{"compound": "(11-20)-oriented ordered Sc0.5Ga0.5N surface", "space_group": "P3m1, no. 156", "system": "t_film = 10.1 Å", "method": "optB86b-vdW", "calculated band-gap energy [eV]": 1.81}